Simulation summary

Neutral antisite Ti on the Bi sublattice in Ti$_7$Bi (space group I4/mmm) (32-site supercell) was studied in DFT-LDA, where its electronic density of states near the Fermi level (within about 0.4 eV) equals 1.448 states/eV per atom. the K$_4$ThO$_4$(0 1 0) surface (space group C2/m) (3.7 Å thick layer) was studied in GGA-PBEsol, where its IP equals 2.50 eV.